Computed values

Task: estimate the r2SCAN+rVV10 result for a single W adatom on 1 ML pseudomorphic Zn/Cu(100) (remark: the adatom is metastable, as it's lower once it enters or rearranges the surface; functionals disagree on its spin; the added element's arrangement is assumed).
Answer: energy change on exchange with a surface atom -2.545 eV